First-principles data

Zn2Zr3Mg (P4/mmm) by r2SCAN → states at the Fermi level per eV per atom of its element (Zr 4d) 0.39, states at the Fermi level per eV per atom of its element (Zn 3d) 0.005
Rh5TiSc2B2 (P4/mbm) by r2SCAN → absorption of a small sphere in water (400 to 700 nm) 10 μm²/μm³, absorption of a small sphere in water (700 to 1350 nm) 5.6 μm²/μm³
Ga2Au4ScY (R-3m) by r2SCAN → plasma frequency 5.75 eV, rms Fermi velocity 7.64 ×10⁵ m/s, resistivity times mean free path 12.0 ×10⁻¹⁶ Ω m², lowest plasma frequency 5.42 eV, highest plasma frequency 5.90 eV, resistivity times mean free path along best axis 11.5 ×10⁻¹⁶ Ω m²
Zn2NiMgLa (Imm2) by r2SCAN → mean Bader basin volume (La) 22.9 Å³, mean Bader basin volume (Mg) 7.0 Å³, mean Bader basin volume (Ni) 21.6 Å³, mean Bader basin volume (Zn) 22.8 Å³
Ga6Ni6Y (Immm) by r2SCAN → magnetic moment 0.03 μB per atom
Mg23Y6S (Fm-3m) by r2SCAN → unscreened plasma energy of free electrons 2.36 eV, lowest plasmon 11.40 eV, plasmonic quality −ε1/ε2 at 633 nm 0.57, sunlight absorbed by an opaque piece 30 %, daylight through a 10 nm film 21 %, mean interband ε2 from 800 to 2500 nm 56
Au5CuMg2 (Pbam) by r2SCAN → states at the Fermi level 0.30 per eV per atom
TaNbNiP (P21/m) by r2SCAN → states at the Fermi level per eV per atom of its element (Ta 5d) 0.49, states at the Fermi level per eV per atom of its element (Nb 4d) 0.75, states at the Fermi level per eV per atom of its element (Ni 3d) 0.53, states at the Fermi level per eV per atom of its element (P 3p) 0.063
Fe5V3 (Cmmm) by r2SCAN → magnetisation 0.83 T, spin polarisation at Fermi level 13 %
ScHfNi2 (Amm2) by r2SCAN (remark: metallic, and in good metals electrons carry most of the heat) → bulk over shear modulus 3.35, longitudinal sound speed 4.55 km/s, transverse sound speed 2.10 km/s, mean sound speed 2.37 km/s, Debye temperature 279 K, minimum lattice thermal conductivity 0.76 W/(m K)
Pt4Rh5Ni (P4/mmm) by r2SCAN → interband ε2 (0.5 eV) 229, interband ε2 (0.75 eV) 100, interband ε2 (1 eV) 63, interband ε2 (1.25 eV) 45, interband ε2 (1.5 eV) 36, interband ε2 (2 eV) 24
MoIn2BiO8 (Cmmm) by r2SCAN → volume 12.9 Å³ per atom
Ti2MnBa3O9 (P63mc) by r²SCAN+U → electrons per atom (filled shells, Ba 5p) 5.9, band centre from the valence band top (filled shells, Ba 5p) -10.32 eV, electrons per atom (filled shells, Mn 3d) 4.8, band centre from the valence band top (filled shells, Mn 3d) -3.72 eV, electrons per atom (filled shells, Ti 3d) 2.0, band centre from the valence band top (filled shells, Ti 3d) -3.01 eV
AlRuSc2 (P4/mmm) by r2SCAN → permittivity at 633 nm (ε1) 9.2, permittivity at 633 nm (ε2) 25
Zn4CsAs3 (P4/mmm) by r²SCAN shifted to the HSE06 gap → refractive index at 589 nm (across c) 3.80, refractive index at 589 nm (along c) 3.54
IrCo5 (Pmmn) by r2SCAN → states at Fermi level with spin-orbit coupling 0.70 per eV per atom, cohesive energy with spin-orbit coupling 4.91 eV/atom
RhRu5Sc6 (Immm) by r2SCAN → absorption of a small sphere in water (400 to 700 nm) 15 μm²/μm³, absorption of a small sphere in water (700 to 1350 nm) 11 μm²/μm³
Rb3NpPu3S8 (R-3m) by r²SCAN+rVV10 → magnetisation 0.47 T
In3Sr9N2 (P-3m1) by r2SCAN → shear modulus 22.9 GPa, Young's modulus 54.6 GPa, Poisson ratio 0.19, density 4.19 g/cm³, hydrostatic bulk modulus 29.4 GPa, universal anisotropy index 0.15
H2BrI (Cm) by r²SCAN+rVV10 → electron density of states mass 0.81 m_e, effective density of conduction states at 300 K 1.8e+19 per cm³, distance to the next conduction band 0.63 eV, hole mass 1.2 m_e, hole density of states mass 1.8 m_e, effective density of valence states at 300 K 6e+19 per cm³
AlAu2CaSi (I-4m2) by r2SCAN → elastic constant (C11) 130 GPa, elastic constant (C12) 51.8 GPa, elastic constant (C13) 86.9 GPa, elastic constant (C33) 134 GPa, elastic constant (C44) 31.7 GPa, elastic constant (C66) 26.0 GPa
CaBiVO5 (P21/c) by r²SCAN + SOC → r2SCAN gap with the coupling 3.44 eV
CrMnN2 (P63/mmc) by r2SCAN → bulk modulus 205 GPa
Ga4AuPt3Y2 (P-4m2) by r2SCAN → field gradient Vzz (Y) 4.63 ×10²¹ V/m², field gradient's asymmetry (Y) 0.15